When the (100) surface of GaAl$_{4}$P$_{5}$ (space group #44) (7.8 Å thick film) is calculated with r2SCAN meta-GGA, the γ$_{surf}$ is 1.01 J/m2.
We ran MACE-MPA-0 (machine-learned potential) on SrCaC2O6 (space group R-3) and found that its θ$_{D}$ from the mean sound velocity is 417.8 K.
When Mo substituting for Nb (6-fold site) in Ti2NbAlC2 (space group P3m1) (1 in 8) is calculated with r2SCAN meta-GGA (remark: doubtful: it includes the strain energy of another functional's geometry), the substitution energy E$_{sub}$ is 1.06 eV.
When MgZnO$_{2}$ (space group #6) is calculated with DFT (PBE), the average distance between Mg and its 6 nearest neighbours is 2.128 Å.
When the (100) surface of TaNb3V2C6 (space group C2/m) (9.2 Å film) is calculated with PET-MAD-S 1.6 (machine-learned potential), the γ$_{surf}$ is 3.33 J/m2.
We ran PW91 on the (010) surface of SnGeSeTe (space group #160) (6.3 Å thick film) (remark: doubtful: it includes the strain energy of another functional's geometry) and found that its γ$_{surf}$ is 0.34 J/m2.
When the (001) surface of stishovite (SiO$_{2}$) (space group #136) (4.0 Å thick film) is calculated with r2SCAN meta-GGA, the E$_{vac}$ − E$_{VBM}$ is 7.25 eV. Experimentally, SiO2 (amorphous) has an ionisation energy of 9.4 eV.
We ran HSEsol on W$_{2}$MoSi$_{4}$Ge$_{2}$ (space group #5) and found that its calculated minimum direct band gap is 0.820 eV.
When the (10-10) surface of hcp Pd (9.4 Å thick film) is calculated with MACE-MPA-0 (machine-learned potential), the γ$_{surf}$ is 1.36 J/m2. As measured, Pd (fcc, Fm-3m) has a mean surface energy of 2.1 J/m².
When $\mathrm{Sb_{W}}$ (site 2 of 2) in WN (space group #194) (1/16 substitution) is calculated with DFT (PBE), the DOS within ~0.4 eV of E$_{F}$ is 0.353 states/eV per atom.
We ran DFT (PBE) on neutral $\mathrm{Al_{Ga}}$ (site 2 of 5) in Ga$_{5}$AlPAs$_{5}$ (space group #6) (cell size N$_{atoms}$ = 24) and found that its mean outward displacement of first-shell atoms from the defect site is -0.007 Å and its maximum atomic displacement in the host lattice is 0.008 Å.
We ran optB88-vdW on the (010) surface of SnSi$_{3}$ (space group #42) (H-terminated 19.3 Å slab) and found that its E$_{vac}$ − E$_{VBM}$ is 4.50 eV.
We ran DFT (PBEsol) on neutral $\mathrm{V_{W}}$ (next to 5 S and 1 Te) in a sheet of W$_{3}$S$_{5}$Te (cell size N$_{atoms}$ = 27) (remark: doubtful) and found that its E$_{vac}$ − E$_{CBM}$ is 4.84 eV.
We ran DFT (PBE) on PtNi$_{6}$ (space group #12) (remark: doubtful: it includes the strain energy of another functional's geometry) and found that its formation energy per atom is 0.00 eV/atom.
When In$_{2}$Ga$_{2}$SbAsBi$_{2}$ (space group #160) is calculated with DFT (PBEsol), the volume is 31.7 Å³/atom.
We ran DFT (PBE) on Ba$_{3}$SrBi$_{2}$ (space group #71) and found that its formation energy per atom is -0.80 eV/atom.